compound; space group; system; theory; remark; result
B2AsSb; P-4m2; -; r2SCAN meta-GGA; -; "lowest optical phonon frequency at Γ (imaginary shown as negative) 161.2 cm^-1; orientation-averaged phonon thermal conductivity at 300 K 296.8 W/(m·K); lattice contribution to the thermal conductivity normal to the c axis at 300 K 339.8 W/(m·K); c-axis lattice thermal conductivity at 300 K 210.9 W/(m·K); mean phonon thermal conductivity κ_ph at 300 K, excluding phonon-isotope scattering 405.4 W/(m·K)"
Cd3Al2GaSb3Te3; Cm; -; HSE06 hybrid DFT; -; "mixing enthalpy with respect to R3m CdAlSbTe and R3m CdGaSbTe 0.686 meV atom⁻¹; direction-averaged hole mass m_h (harmonic mean) 0.172 m₀"
Nb3Se2Te4; P3m1; under an applied pressure of 1 GPa; HISS; -; calculated energy gap 0.0 eV
Ta2V2WCr; P4mm; -; rVV10; doubtful: it includes the strain energy of another functional's geometry; mixing enthalpy with respect to P4/mmm Ta4WCr and P4/mmm V4WCr 19.93 meV atom⁻¹